Calculated properties

According to PBEsol, FeNi3Si2 (Amm2) has a mean distance from Ni to its 14 nearest neighbours of 2.569 Å.